DD-PBE0 on HSE06 geometries run on c-BN, pair made of B-site Si and a vacant B site, charge -1, spin 1/2, about Cs symmetry, nucleus: Si with 4 N at 1.62 to 1.74 Å, part of the defect, 3.97 Å from the atom with the most spin (remark: the isotropic part lacks core polarization) finished: ²⁹Si isotropic hyperfine coupling constant = -1.13 MHz, ²⁹Si anisotropic hyperfine parameter b (with A∥ = a + 2b) = -0.60 MHz
TASK run on nitrogen vacancy (V_N) in the vicinity of the Al2O3/Al0.25Ga0.75N(0001) interface, 3.5 Å into the Al0.25Ga0.75N from interface 2, the N face, (000-1), of Al0.25Ga0.75N against Al2O3, at a site bonded to 4 Ga (remark: one site in one model; not converged with the cell's size; the same calculation in HSE06 missed its lab check) finished: U_eff (q = +2) = -0.30 eV
RPBE on rescaled rev-vdW-DF2 geometries run on ruthenium replacing one aluminum atom 2.1 Å beneath the RuAl(110) surface terminated by aluminum and ruthenium (remark: the same calculation in rev-vdW-DF2 missed its lab check on pure metals; magnetic, but relaxed without spin; reference state: magnetic, but relaxed without spin) finished: ΔE_seg (this site minus the equivalent site at 4.2 Å depth) = 0.00 eV
transition-state theory on r²SCAN+rVV10 run on a single Pt adatom on Al(110) (remark: this method missed its lab check on barriers; the adatom is metastable, as it's lower once it enters or rearranges the surface; the prefactor is assumed, and may be tenfold off) finished: exchange rate per path with a surface atom at 25 °C = 700 s⁻¹, exchange rate per path with a surface atom at 100 °C = 56000 s⁻¹, exchange rate per path with a surface atom at 250 °C = 8.1e+06 s⁻¹, exchange rate per path with a surface atom at 400 °C = 1.3e+08 s⁻¹
rev-vdW-DF2//r²SCAN+rVV10 run on α-AlF3(11-20), ligand transfer F* + SiCl2(CH3)2 → Cl* + SiFCl(CH3)2, which hands Cl to a top Al atom (originally bonded to 5 F), 1.39 nm² cell (remark: not checked against measurements) finished: adsorption energy E_ads prior to reaction, with negative values for exothermic adsorption = -0.94 eV, E_rxn, isolated reactants to isolated products = -0.15 eV, reaction energy with products still adsorbed, relative to the separated reactants = -0.84 eV, E_des of the gaseous product = 0.69 eV
PBE0-D3(BJ)//ωB97X-D3(BJ) run on the gas-phase dissociative ionization e⁻ + LaH(iPr)2 → LaH(iPr)⁺ + iPr + 2 e⁻ (remark: not checked against measurements) finished: thermochemical reaction threshold ΔE(0 K) = 7.35 eV
r²SCAN ΔSCF on r²SCAN+rVV10 geometries run on fluorinated wurtzite ZnO(10-10) slab, 11.9 F per nm², surface Zn atom (bonded to 2 F and O, and to Cl of the adsorbate; 1.3 Å below the adsorbate-free surface's top heavy atom) beside reacted BCl3 (split into BCl2 (on O) and Cl (on Zn)), coverage 0.75 per nm² (remark: its lab check passed, but had no case like this; the surface is metastable, as it has a lower form; other products may be lower) finished: ΔBE(Zn 2p3/2) vs. the substrate peak = 0.70 eV, initial-state term of ΔEB(Zn 2p3/2) relative to the substrate line = -0.09 eV, final-state contribution to the Zn 2p3/2 core-level shift relative to the substrate peak = 0.79 eV
RPBE ΔSCF on r²SCAN+rVV10 geometries run on Ir(111), with a quarter layer of O in fcc hollows (2×2), Cl atom (bonded to Sn; one of 2 alike) of intact adsorbed SnCl4, coverage 0.98 per nm² (remark: not checked against measurements; at best metastable, as a reacted form is lower) finished: BE(Cl 2p3/2) + Φ(adsorbate-free surface) − BE(Cl 2p3/2, Cl bonded to Sn in SnCl4 gas) = -2.89 eV
HSE06 run on InGaZnO4 [P2/m, monoclinic], pair made of interstitial O and interstitial O, with its cations ordered, net spin 1 μB at charge -1 and 0 μB at charge -2 (remark: one charge is never the lowest (negative U); the pair isn't bound at some charges; such values missed their lab check) finished: 0 K emission peak width (FWHM) for capture of a VBM hole by the -2 charge state = 0.44 eV
ωB97M-V/C-PCM//B3LYP-D4 run on breaking of the Si-O bond in a cluster model of SiO2, Si(OH)3-OSi(OH)3, on reaction with HF in the aqueous phase, 2 further explicit waters, etchant at 1 mol/L, associative path (remark: this method missed its lab check; the change with temperature is unreliable) finished: per-bond log10 TST rate (rate in s⁻¹) for 1 M etchant at T = 80 °C = 1.5
r²SCAN+rVV10 run on otherwise clean pseudomorphic Si0.5Ge0.5(001)-2×1 on Si (−2.0% in-plane strain), reaction PHC(CH3)3* → PC(CH3)3* + H* (decomposition of an adsorbed fragment; the group's H moves to a surface Ge atom that is three or more bonds from its site, and its P atom bonds to a surface Si atom that is two bonds from its site) at the two atoms of one dimer (Si-PHC(CH3)3 and Si-H), 2.36 nm² cell (remark: not checked against measurements; one random arrangement of the alloy) finished: reaction energy ΔE = -0.15 eV, reaction energy into the product at the optimal site identified = -0.42 eV
HSE06-D3(BJ)//r²SCAN+rVV10 with a ωB97M-V cluster correction run on (110)-oriented germanium in which every top surface atom carries one F atom, etch step (*Ge)GeF3 + HF(g) → *GeH + GeF4(g) (HF breaking the last Ge-Ge back bond; once the site has reacted with 2 F2), 1.36 nm² cell (remark: not checked against measurements; may include the relief of strain in an etched pit; other bonds change too) finished: E(separated products) − E(separated reactants) = -0.26 eV, relative energy of the adsorbed product state (separated reactants = 0) = -0.61 eV, desorption energy of the gas-phase product = 0.35 eV
r²SCAN+rVV10 run on (110) face of GaP, otherwise bare, reaction AsH2* → AsH* + H* (decomposition of an adsorbed fragment; the group's H moves to a surface P atom that is three or more bonds from its site, and its As atom bonds to a surface P atom that is three or more bonds from its site) at two bonded surface atoms (Ga-AsH2 and P-H), 1.25 nm² cell (remark: not checked against measurements) finished: reaction energy = 1.46 eV
r2SCAN run on C on O's site with added H near the interface of amorphous HfO2 on amorphous InGa3Zn2O8, 1.9 Å into the amorphous InGa3Zn2O8 from interface 1 (remark: one site in one model; includes a wider rearrangement of the stack; an unsure charge correction; the passivant doesn't stay bonded at the defect; not checked against measurements) finished: passivation reaction energy referenced to H2 molecules, with the Fermi level at mid-gap of amorphous InGa3Zn2O8 (negative = exothermic) = -1.38 eV
r2SCAN run on Br at the Σ3 (111)[1-10] symmetric tilt grain boundary of bcc Mo, one solute atom per 0.69 nm² (remark: only its sign was checked against measurements) finished: Rice-Wang embrittlement energy per solute atom, signed negative for embrittlers and positive for cohesion enhancers, solute not redistributed after cleavage = -4.64 eV, change in work of separation per area, solute retained at the site exposed by cleavage = -1.08 J/m^2
TASK on r²SCAN geometries run on As-doped Si3Ge (P-4m2, 1.04% of Si sites substituted, 3.8×10²⁰ cm⁻³), ordered alloy, periodic array of neutral dopants, site beside 2 Si and 2 Ge, at the undoped r2SCAN lattice, site symmetry mm2, no spin-orbit coupling (remark: the same calculation in HSE06 missed its lab check; another form is close in energy, and other methods may prefer it) finished: m*e,opt of the undoped host in the RBA at matched carrier density = 0.433 m_0, unscreened plasmon energy of the undoped host at matched electron density in the rigid-band approximation (RBA) = 1.10 eV
HSE06 run on cubic diamond (C), Va_{C}-mediated Te_{C} diffusion, path: the lowest for long-range travel, charge 0 (remark: depends on the cell's size; the same calculation in r2SCAN missed its lab check) finished: volume of migration, defined as +∂Em/∂p = 3.1 Å3, biaxial strain sensitivity of the activation energy for migration, (001) plane, tension positive, signed minimum over orientations = -438 meV/%, rate of change of the diffusion barrier with equibiaxial tensile strain in the (001) plane, highest value over orientations = 75 meV/%, smallest signed change in migration barrier per unit tensile strain over all orientations, uniaxial stress along [110] = -354 meV/%, (∂Em/∂ε)_max over orientations, uniaxial stress along [110], tension positive = 384 meV/%
r2SCAN run on hcp Ru (11-23)[1-100] symmetric tilt grain boundary containing Ge, substituting for Ru 0.6 Å from the boundary plane, one solute atom per 0.83 nm² (remark: this method missed its lab check) finished: segregation energy from substitutional solution in bulk ruthenium (negative when the solute is bound) = -1.06 eV
HSE06 run on beta-Ga2O3 [C2/m], Ge on Ga's site next to Zn on Ga's site, in its lowest form at each charge (remark: the pair may not be bound; not checked against measurements) finished: relaxation volume of the defect with charge +2, electron chemical potential at the VBM = 4.7 Å3, trace of the relaxation volume tensor for q = +2, EF at the CBM = 19.5 Å3
HSE06 on r²SCAN+rVV10 geometries run on wurtzite GaN with 12.5% Mg and 12.5% Sn on the cation sublattice, stress-free, one quasi-random Ga36Mg6Sn6N48 cell, lowest unconstrained path found for polarization reversal in 48 formula units finished: theoretical energy gap (at the transition state) = 2.08 eV
r²SCAN+rVV10 with HSE06 band edges run on ZnTe [F-43m, cubic], Zn-site Sr (remark: a further charge may be stable) finished: only stable charge state q = 0.00 e
r²SCAN+rVV10 run on Re_6 cluster on 1L-MoSe2, lowest heaped or upright form finished: shortest Re-Re bond length in the cluster = 2.43 Å, nearest-neighbour distance to surface Se = 2.48 Å, Σq_Bader over the cluster atoms = 1.02 e, total Hirshfeld spin moment of the cluster = 1.9 Bohr magnetons, cluster/support interaction energy with the isolated cluster kept at its adsorbed geometry (positive for attraction) = 4.80 eV
HSE06 run on hexagonal La2O3 [P-3m1, trigonal], pair made of a vacant O site and the H interstitial, charge -3, spin 1, on the O site with 4 La at a mean 2.39 Å, about C3v symmetry, nucleus: La with 1 H at 2.29 Å and 6 O at 2.39 to 3.01 Å, with the most spin, mean of 3 alike (remark: hardly checked against measurements for such a metal; not fully relaxed; the orbital term is left out, and may be large; the isotropic part lacks core polarization) finished: eigenvalue of the ¹³⁹La hyperfine interaction tensor with the smallest absolute value = 48.4 MHz, ¹³⁹La A-tensor principal component (intermediate in magnitude) = 64.1 MHz, largest-magnitude principal value of the ¹³⁹La hyperfine tensor = 65.4 MHz
r²SCAN ΔSCF on r²SCAN+rVV10 geometries run on AlN (10-10) face with all top aluminum sites singly occupied by NH2 and all top nitrogen sites singly occupied by hydrogen, Zr atom (bonded to 4 Cl, and to 2 N of the surface) of intact adsorbed ZrCl4, coverage 1.08 per nm² (remark: not checked against measurements; less sure for a transition metal in a compound) finished: Zr 3d5/2 core-level shift with respect to Zr bound to 4 Cl atoms in gaseous ZrCl4 = -3.15 eV, initial-state contribution to the Zr 3d5/2 core-level shift relative to Zr bonded to 4 Cl in gas-phase ZrCl4 = -1.98 eV, core-hole screening part of the Zr 3d5/2 CLS relative to Zr coordinated to 4 Cl in an isolated ZrCl4 molecule = -1.17 eV
r²SCAN+rVV10 run on amorphous HfF4 (a-HfF4), ligand transfer F* + Sn(acac)2 → acac* + SnF(acac), which hands acac to a top Hf atom (originally bonded to 6 F), 1.39 nm² cell (remark: one site of one small amorphous model) finished: zero-point energy correction to the reaction energy, from separated reactants to separated products = 0.00 eV
r2SCAN run on WC [P-6m2, hexagonal], WC-type structure, in shear on (11-22) along [-1-123], other stresses relaxed finished: length of the most stretched W–C bond at 17.5% shear strain = 2.244 Å, length of the most stretched W–C bond at 21% shear strain = 2.272 Å, length of the most stretched W–C bond at 24.5% shear strain = 2.308 Å, length of the most stretched W–C bond at 28% shear strain = 2.359 Å, length of the most stretched W–C bond at 31.5% shear strain = 2.414 Å
r²SCAN with semicore states run on a-In–Ga–Zn–O with cation ratio In:Ga:Zn = 2:3:1, In atom (bonded to 6 O at 2.13 to 2.42 Å), defect-free, quenched sample 5 (remark: such values missed their lab check, which had only other elements; a learned potential made the glass) finished: ¹¹⁵In nuclear quadrupole coupling constant (C_Q) = -112 MHz
a mean-field microkinetic model on optB88-vdW//rev-vdW-DF2 (worse than guessing on published processes) run on thermal ALD, film: CoSi2, starting surface: CoSi2(110), mixed Co/Si termination, pulse sequence: CoCl2, Si2H6, doses: 10 Pa for 2 s then 100 Pa for 10 s, with 5 s purges (remark: this model missed its lab check; growth may be false or begin too cold, as the functionals may put it too far downhill; growth from the precursor alone may be false; some by-products' volatility is assumed; self-limited growth; the amount may depend on the film's assumed reach) finished: net Co GPC at 100 °C = 23 atoms/nm², net Si GPC at 100 °C = 45 atoms/nm²
LAK on r²SCAN geometries run on amorphous Ga-Zn oxide (Ga:Zn = 2:1), O atom (bonded to 2 Ga and 1 Zn; 3.00 Å from the defect) at an O vacancy (charge 0; the missing O was bonded to 2 Ga and 1 Zn; nearest metals Ga at 1.5 Å, Ga at 1.5 Å, Zn at 2.3 Å, Ga at 2.9 Å and Ga at 3.3 Å) (remark: such values missed their lab check; a learned potential made the glass) finished: ¹⁷O quadrupolar coupling constant C_Q = 4.70 MHz
transition-state theory on r²SCAN+rVV10 run on isolated Pt adatom at a close-packed step of the Pt(100) surface (remark: this method missed its lab check on barriers; the program warned about an electronic state) finished: rate constant k(25 °C) per path for terrace hops = 1.1e-06 s⁻¹, rate constant k(100 °C) per path for terrace hops = 0.0051 s⁻¹, rate constant k(250 °C) per path for terrace hops = 79 s⁻¹, rate constant k(400 °C) per path for terrace hops = 17000 s⁻¹
HSE06 run on As dangling bond backed by one each of As, Ga and In, with a SH group added, near the interface of Al2O3 on As-terminated In0.5Ga0.5As(001), 1.3 Å into the In0.5Ga0.5As from interface 2, the lower As-terminated (001) face of In0.5Ga0.5As against Al2O3 (remark: one site in one model; one charge is only metastable; a lower structure may be missing; the passivant also bonds to other atoms; the passivant doesn't stay bonded at the defect; the defect moves or rebonds away from this site; a nearby site is lower; a lower state of another sort isn't counted; its depth differs with its charge; this method missed its lab check) finished: thermodynamic charge transition level ε(0/-1) referenced to the In0.5Ga0.5As valence band maximum = 0.68 eV, thermodynamic charge transition level ε(0/-2) referenced to the In0.5Ga0.5As valence band maximum = 0.58 eV
r²SCAN+rVV10 run on hydroxylated (-111) face of monoclinic-phase ZrO2 bearing 4.5 bridging OH groups per square nanometer, surface Zr atom (bonded to 6 O, and to N of the adsorbate; 1.5 Å below the adsorbate-free surface's top heavy atom; one of 2 alike) beside intact adsorbed ZrCp(NMe2)3, coverage 0.75 per nm² (remark: partly dissociated, with a bond stretched by over 18%; a bond of the surface opens) finished: distance from Zr to its nearest bonded O neighbour = 2.08 Å, longest Zr–O bond length = 2.29 Å, length of the Zr-N bond to the adsorbed species = 2.55 Å